Within rev-vdW-DF2, an ordered monolayer of the carboxylic acid C8H8O2 (R-COOH → RCOO* + ½ H2, R = benzyl) on clean RuAl(110) (3.19 molecules per nm², 2 per cell) (remark: this kind of calculation missed its lab check; r2SCAN+rVV10's magnetism here may be an artefact; such tilts were far too large; a ring has leant over, and binds through its carbons) is found to have an average tail tilt angle from the surface normal of 85.5 degrees.
An ordered monolayer of the carboxylic acid C13H26O2 (R-COOH → RCOO* + H*, R = dodecyl, H* on a surface anion) on bare β-Ga2O3(010) (4.37 molecules per nm², 3 per cell) was studied in rev-vdW-DF2 (remark: this kind of calculation missed its lab check; such tilts were far too large), where its average tail tilt angle from the surface normal equals 38.7 degrees.